* ZrSi2 in Cmcm, C at a vacancy trap on the Si sublattice, the lowest of the inequivalent Si sites, C next to 2 Si: r²SCAN lowest of the three local vibrational mode energies of C (host atoms fixed) 31 meV, second-lowest of the three local vibrational mode energies of C (host atoms fixed) 42 meV, vibrational quantum hν of C in a rigid host (stiffest of three modes) 54 meV
* TaSi2 in P6_222, carbon interstitial (C_i), most stable site, C next to 2 Si and 1 Ta: r²SCAN lowest of the three local vibrational mode energies of C (host atoms fixed) 55 meV, second-lowest of the three local vibrational mode energies of C (host atoms fixed) 95 meV, vibrational quantum hν of C in a rigid host (stiffest of three modes) 113 meV
* HfN in Fm-3m, C at a vacancy trap on the N sublattice, C next to 6 Hf: r²SCAN lowest of the three local vibrational mode energies of C (host atoms fixed) 79 meV, second-lowest of the three local vibrational mode energies of C (host atoms fixed) 79 meV, vibrational quantum hν of C in a rigid host (stiffest of three modes) 79 meV